DFT results

compound	space group	case	functional	defect formation energy [eV]
ordered In0.4Al0.6P	Cm, #8	neutral antisite aluminum on the indium sublattice (site 1 of 2), pure-element reservoirs, 30-atom supercell	PBEsol	-0.9